Ta₄N₅ [I4/m], hydrogen hopping between interstitial positions
functional: RPBE on rescaled r2SCAN geometries
remark: not checked against measurements
migration energy for three-dimensional diffusion excluding zero-point energy: 1.95 eV
Em for 3D diffusion (incl. r2SCAN ZPE): 1.84 eV